{"formula": "hydroxylated α-Al₂O₃ (0001) facet with bridge-bonded OH at a surface concentration of 15.3/nm²", "case": "C atom (bonded to 3 H and O; one of 3 alike) of intact adsorbed Al(OMe)3, coverage 0.73 per nm²", "xc": "HSE06 ΔSCF on r²SCAN+rVV10 geometries", "remark": "its lab check passed, but had no case like this", "core-level C 1s binding energy (from the vacuum level of the adsorbate-free surface, calibrated to one measured line) [eV]": 291.02}